Calculated properties

Compound	Space group	System	Theory	Remark	Result
BaBiCdF	P4/nmm	-	SevenNet-l3i5+D3(BJ) (machine-learned potential)	doubtful: the cell is unstable against strain in DFT	Voigt–Reuss–Hill shear modulus 11.87 GPa; VRH-averaged elastic modulus E 33.08 GPa; elastic stiffness constant C11 87.08 GPa; elastic stiffness constant C12 42.27 GPa; elastic stiffness constant C13 41.06 GPa; elastic stiffness constant C33 56.83 GPa
Cu3In	P63/mmc	(0001) face, 10.7 Å thick layer	MS-PBEl	-	calculated band gap 0.0 eV
MnPdO4	C2/m	sheet, 2 layers	r2SCAN+rVV10	not the ground state; doubtful	conduction-band effective mass 1.59 mₑ
TaMo4Si3	C2/c	neutral Si vacancy (next to 8 Mo and 2 Si), 32-atom cell, from the pure elements	HSE06 hybrid DFT	doubtful: it includes the strain energy of another functional's geometry	E_form 2.7 eV